Within LAK on r2SCAN geometries, an In atom (with a share of the trapped electrons; neighbours O at 2.10, 2.17, 2.21 and 2.33 Å; nearest metal In at 2.90 Å; 1.83 Å from the defect) at an O vacancy with one H 2.5 Å away (charge -1; as H on metal; the missing O was bonded to 3 In and 1 Zn; the metals nearest to the vacant site are In at 1.6 Å, In at 1.8 Å, Zn at 2.7 Å, In at 2.7 Å and In at 3.3 Å) in In-Ga-Zn oxide (amorphous, 5:1:3 metal atomic ratio) (remark: such values missed their lab check, which had only other elements; a learned potential made the glass; metals trap two of the electrons, and in HSE06 such forms are almost never as stable as charge +1; the sign means little, as η is near 1) is found to have a quadrupole coupling C_Q of ¹¹⁵In of -165 MHz and a field-gradient asymmetry η of 0.89.
Within DD-r2SCAN, Rh on Ga's site in zinc-blende GaP [F-43m] (net spin 2 μB at charge 0 and 3 μB at charge -1, in a metastable form at charge 0) is found to have a transition level above valence band (0/-1) of 0.95 eV and a transition level below conduction band (0/-1) of 1.40 eV.
Intact adsorbed ZnEt2 on OH-terminated m-ZrO2(-111) (4.5 bridging OH nm⁻²) (at a coverage of 0.75/nm²) was studied in r2SCAN on r2SCAN+rVV10 geometries (remark: a bond of the surface opens), where its shift of the vacuum level by the adsorbate (relative to the adsorbate-free surface) equals 0.10 eV.
B4 GaN with 2.08% P occupancy of the anion site (relaxed lattice, Ga48PN47 simulation cell, single ferroelectric domain) was studied in r2SCAN+rVV10 (remark: not checked against measurements), where its elastic constant C11 equals 357 GPa, its elastic constant C12 equals 134 GPa, its elastic constant C13 equals 96 GPa, its elastic constant C33 equals 396 GPa and its elastic constant C44 equals 95 GPa.